Relaxed structures from a DFT study of the aqueous oxidation of the Si-Si bond of Si(SiH3)(OH)2-SiH3 (a cluster model of silicon) by ClO⁻; 3 further explicit waters

They can include metastable forms and fragments. Learned potentials proposed many of the starting structures.

The reactants' complex (1 Cl, 14 H, 6 O and 3 Si atoms, charge -1, singlet), relaxed in B3LYP-D4 in a continuum of water:
24
pbc="F F F"
O 0.32 1.845 -0.186
Si 0.754 0.561 -1.133
O 1.463 -0.656 -0.278
Si 2.37 1.383 -2.632
Si -1.135 -0.262 -2.293
O -0.052 -1.841 1.427
Cl 0.257 -3.496 1.638
O 0.624 -0.168 3.367
O -2.554 -1.001 1.518
O -1.213 1.401 1.967
H -0.294 1.69 0.589
H 0.883 -1.182 0.374
H 1.82 2.505 -3.441
H 2.808 0.316 -3.572
H 3.573 1.883 -1.908
H -2.241 -0.674 -1.385
H -0.77 -1.444 -3.124
H -1.678 0.778 -3.212
H 0.44 -0.877 2.683
H 1.544 0.095 3.214
H -1.645 -1.419 1.45
H -2.925 -1.068 0.626
H -1.815 0.648 1.762
H -0.535 0.982 2.549

The products' complex (1 Cl, 14 H, 6 O and 3 Si atoms, charge -1, singlet), relaxed in B3LYP-D4 in a continuum of water:
24
pbc="F F F"
O 0.823 -1.954 -0.868
Si 0.404 -1.279 0.564
O -1.211 -1.278 0.824
Si 1.451 -2.477 2.278
Si 1.051 1.609 1.546
O 0.944 0.293 0.545
Cl -0.758 -1.17 -3.398
O -1.727 2.509 -1.259
O -2.65 -0.1 -1.084
O 0.642 1.4 -2.159
H 0.322 -1.731 -1.695
H -1.798 -0.824 0.15
H 2.925 -2.473 2.081
H 0.977 -3.885 2.299
H 1.152 -1.856 3.595
H 1.831 1.252 2.755
H -0.304 2.057 1.946
H 1.735 2.683 0.793
H -1.566 2.966 -0.419
H -0.836 2.215 -1.571
H -2.181 -0.456 -1.873
H -2.404 0.857 -1.081
H 0.934 1 -1.319
H 0.247 0.644 -2.651

An intermediate (1 Cl, 14 H, 6 O and 3 Si atoms, charge -1, singlet), relaxed in B3LYP-D4 in a continuum of water:
24
pbc="F F F"
O -2.077 -1.273 -1.275
Si -0.906 -0.576 -0.157
O -0.256 -2.065 0.355
Si -2.669 0.376 1.1
Si 0.171 0.604 -1.919
O 0.419 0.296 0.905
Cl 0.421 0.022 2.626
O 0.334 3.084 0.78
O 3.152 0.116 0.495
O 2.44 -2.544 -0.195
H -1.709 -1.811 -1.994
H -0.777 -2.819 0.041
H -3.814 0.748 0.219
H -3.218 -0.583 2.104
H -2.295 1.61 1.846
H 0.359 -0.345 -3.058
H 1.488 1.254 -1.678
H -0.751 1.67 -2.409
H 0.36 2.102 0.821
H -0.559 3.31 1.08
H 2.18 0.253 0.595
H 3.395 0.647 -0.278
H 2.827 -1.664 -0.002
H 1.485 -2.415 0
